| crystal | space group | system | method | remark | result |
|---|---|---|---|---|---|
| pristine α-Al₂O₃(0001) | - | surface Al atom (bonded to 3 O, and to C of the adsorbate; 0.4 Å above the adsorbate-free surface's top heavy atom) beside intact adsorbed GaMe3, surface concentration Γ = 0.73 nm⁻² | PBEsol ΔSCF on r2SCAN+rVV10 geometries | its lab check passed, but had no case like this; at best metastable, as a reacted form is lower | binding energy offset of the aluminum 2p3/2 photoemission peak from the substrate's own peak 0.06 eV |
| ZrN | Fm-3m | free-standing 1.37 nm thick (100) film, 6 atomic layers, 300 K, current along [001] | DFT-r2SCAN | not checked against measurements | width-normalized ballistic conductance 15.0 G₀/nm; ballistic electrical conductance divided by cross-section area 0.848 ×10¹⁵ S/m²; area-normalized ballistic conductance relative to bulk 0.807; conductivity ratio σ/σ_bulk assuming equal, constant relaxation times 0.753 |
| gaseous CF2=C=CF2 | - | name: tetrafluoroallene | r2SCAN-D4//ωB97X-D3(BJ) | not checked against measurements | vertical detachment energy (VDE) of the anion 1.81 eV |
| α-quartz silicon dioxide | P3₂21 | C-N pair (CO–NO), charge 0, spin 1/2, about C1 symmetry, nucleus: N with 1 C at 1.45 Å and 2 Si at 1.75 to 1.76 Å, part of the defect, 1.45 Å from the atom with the most spin | DFT-HSE06 | - | spin-up minus spin-down p occupation in the atom's PAW sphere 0.107 electrons |
| CsCl-type RuAl(210), Ru termination, smooth bare surface | - | primitive 2D unit cell of the surface | LAK + Boltzmann transport | the same calculation in r2SCAN missed its lab check on pure metals | drift-momentum loss fraction 1 − p on electron scattering (specular = 0) 0.681; resistivity increase due to surface scattering times film thickness, per surface, for thick films, averaged over the direction of current flow 6.88 μΩ cm nm; (ρ − ρ_bulk)·d per surface of a thick film, current parallel to [001] 1.21 μΩ cm nm; (ρ − ρ_bulk)·d per surface of a thick film, current parallel to [12̄0] 12.47 μΩ cm nm; fraction of drift momentum lost in electron scattering, 1 - p, before relaxation (0 if specular) 0.676; thickness-normalized surface resistivity contribution, Δρ·t per surface, thick film, hypothetical perfectly diffuse surface 10.10 μΩ cm nm |
| bixbyite In2O3 | Ia-3 | N on O's site next to N on O's site, charge +3, spin 1/2, about C1 symmetry, nucleus: N with 1 N at 1.18 Å and 2 In at 2.40 to 2.45 Å, part of the defect and with the most spin | r2SCAN on HSE06 geometries | - | C_Q(¹⁴N) 4.91 MHz; Voronoi atomic spin population ρ 0.421 electrons |
| amorphous In-Ga oxide (In:Ga = 3:1) | - | O atom (bonded to 2 In and 1 Ga; 3.01 Å from the defect) at an O vacancy (charge 0; the missing O was bonded to 1 In and 2 Ga; nearest metals Ga at 1.5 Å, In at 1.9 Å, Ga at 2.4 Å, Ga at 2.7 Å and Ga at 3.5 Å) | DFT-r2SCAN | such values missed their lab check; a learned potential made the glass | oxygen-17 quadrupolar coupling C_Q 4.76 MHz; electric field gradient asymmetry parameter 0.57 |
| the reactant complex of the gas-phase abstraction MoBr4 + H → MoBr3 + HBr | - | quartet | ωB97X-D3(BJ) | - | Mo–Br separation for the bond that undergoes scission in the reaction 2.42 Å; Mayer bond order of the Mo–Br bond broken in the reaction 0.92; separation of the hydrogen and bromine atoms between which the reaction forms a bond 1.96 Å; Mayer bond order of the new H–Br bond made by the reaction 0.28 |